First-principles data

Crystal; Space group; System; Theory; Result
Ba2MgIrO6; R-3m; (01-12) surface plane; r²SCAN; surface energy 0.87 J m⁻²
LiSrP; P-6m2; -; r²SCAN; calculated electronic band gap 1.17 eV
YCo3Si; I-4m2; -; r²SCAN; heat of formation -0.31 eV per atom
TlCu3O6; Cmmm; -; r2SCAN+U; "largest atom-resolved magnetic moment 0.93 μ_B; spontaneous magnetization 0.00 T; energy gain of the FM state over the most stable alternative spin configuration -26 meV per magnetic atom"
Cs5BaMg6Mn6Bi12; Pmm2; -; r²SCAN; heat of formation -0.42 eV per atom
BaMgPF; P4/nmm; -; r²SCAN; "mass per unit volume 3.96 g/cc; atomization energy per atom 4.31 eV per atom"
Ba4Be4Si19; P-43n; -; r²SCAN; heat of formation -0.18 eV per atom
Nd(CO3)2; C2/c; (11-1) surface plane; r²SCAN; workfunction 8.00 eV